We ran PBEsol on rescaled r2SCAN geometries on an unsupported (111) film with a thickness of 0.87 nm, made of TiSi2 [Fddd] (a < b < c setting, 14 atomic layers, Si-terminated on both faces with the cut 0.28 Å above the next Si layer, ordered F adlayer of 4.4 atoms/nm² on the top face, 300 K, current along [10-1]) (remark: not checked against measurements; for the clean film: partly reconstructed from the ideal cut) and found that its fraction of the adsorbate-free film's ballistic conductance along the same lattice direction is 0.844.
When an unsupported (112) film with a thickness of 0.66 nm, made of NbP [I4_1md] (6 atomic layers thick, different top and bottom surfaces, ordered adsorption of O (3.4 atoms/nm²) on the Nb-terminated top only, conduction along [1-10] at 300 K) is calculated with PBEsol + non-self-consistent spin-orbit coupling on rescaled r2SCAN geometries (remark: not checked against measurements; for the clean film: functionals differ widely on its moments), the fraction of the adsorbate-free film's ballistic conductance along the same lattice direction is 0.430.
When an unsupported (111) film with a thickness of 0.71 nm, made of ScAl3 [Pm-3m] (3 layers of atoms, upper face decorated with ordered hydrogen adatoms (3.5 nm⁻²), J ∥ [1-21], T = 300 K) is calculated with r²SCAN (remark: not checked against measurements; for the clean film: very sensitive to the Fermi level), the fraction of the adsorbate-free film's ballistic conductance along the same lattice direction is 1.32.